- C17H13Cl2NO4 (P-1): r²SCAN+rVV10 hole effective mass at 5° from [110] 6.8 m_0, m* of holes at 4° from the normal to (001) 29 m_0
- HoCo2B2 (I4/mmm): DFT-r2SCAN cobalt electric field gradient (Vzz) 1.30 ×10²¹ V/m², Co-site field-gradient asymmetry parameter 0.00, size of the Co NMR quadrupolar coupling CQ 13.2 MHz, maximum cobalt nuclear quadrupole resonance (NQR) frequency 2.82 MHz, boron electric field gradient (Vzz) 1.00 ×10²¹ V/m², B-site field-gradient asymmetry parameter 0.00